rev-vdW-DF2 gives Ge₂SbBiTe₅ (space group #156) a hole mass (harmonic mean over directions) of 0.064 m_e. PBE+D3(BJ) gives HfF2I2 (space group Cmmm) (at 1.5 GPa) a hole mass (harmonic mean over directions) of 0.637 m_e. DFT (PBEsol) gives Mg₂BaP₂ (space group #164) a hole mass (harmonic mean over directions) of 0.337 m_e. PBE+D3 predicts that NaTlSb2Se4 (space group C2/m) has a hole mass (harmonic mean over directions) of 0.205 m_e. DFT (PBEsol) predicts that SnTi₂PbO₆ (space group #123) has a hole mass (harmonic mean over directions) of 0.395 m_e. DFT (PBEsol) gives Pb2SnMg2S5 (space group R3m) (remark: doubtful: the gap is so narrow that the bands may be inverted) a hole mass (harmonic mean over directions) of 0.273 m_e. DFT (PBE) predicts that TiBaO₃ (space group #20) ((001) biaxial strain, ε = +0.8%) has a hole mass (harmonic mean over directions) of 1.760 m_e. DFT (PBE) gives Ag₃LiO₂ (space group #72) ((001) biaxial strain, ε = +1%) a hole mass (harmonic mean over directions) of 0.592 m_e, an energy relative to the unstrained cell of 0.911 meV/atom and a mean in-plane stress, positive in tension of 1.161 GPa. PBE+SOC gives ZrSiC2 (space group P63mc) a hole mass (harmonic mean over directions) of 0.233 m_e. r2SCAN+D4 gives ordered InSe₀.₂₅S₀.₇₅ (space group #1) ((001) biaxial strain, ε = -1.5%) a hole mass (harmonic mean over directions) of 0.360 m_e. DFT (PBE) gives YScIn2N4 (space group Cm) (+4.5% shear strain between [001] and [010]) (remark: doubtful) a hole mass (harmonic mean over directions) of 0.573 m_e. DFT (PBE) predicts that LaTiTaO6 (space group Pna21) (-1.5% biaxial strain in the (001) plane) (remark: doubtful) has a hole mass (harmonic mean over directions) of 1.915 m_e.